Simulation summary

| Compound | Space group | Case | Functional | Remark | Result |
|---|---|---|---|---|---|
| kagome FeGe | - | neutral v_Ge (site 1 of 2), 36 atoms per supercell | PBE | - | electronic density of states near the Fermi level (within about 0.4 eV) 0.761 states/eV per atom; spin polarization near the Fermi level -49.31 %; net spin magnetization integrated over the cell 26.31 μ_B; largest atomic spin magnetic moment 1.735 μ_B |
| Mg2MnB6(001) slab | C2/m, no. 12 | 18.6 Å thick film | PBE | - | ⟨dNN⟩ 1.927 Å; slab thickness between the outermost nuclei 16.68 Å; minimum atomic pair distance r_min 1.623 Å |
| ordered BiSbTe0.5Se2.5 | - | 2D sheet | LAK | - | EA 4.7 eV |
| RhTe2(100) slab | Pnnm, no. 58 | 8.1 Å thick film | PBE | doubtful: it includes the strain energy of another functional's geometry | surface energy per unit area 0.8 J m-2 |
| B2 NiMn(110) slab | Pm-3m, no. 221 | 4.1 Å thick film | PBEsol | - | ⟨dNN⟩ 2.405 Å; slab thickness between the outermost nuclei 2.158 Å; minimum atomic pair distance r_min 2.405 Å |
| Si6C5Ge | P31m, no. 157 | neutral v_C (site 2 of 2), relative to the pure elements, supercell of 36 atoms | PBE | - | E_f 3.0 eV |
| Ge(111) slab | - | film thickness: 13.1 Å, termination: H | PBE | - | EA 3.7 eV |
| PtPdGeSi | Pmn21 | (100) surface, 3.6 Å film | PBEsol | - | surface energy per unit area 1.2 J m-2 |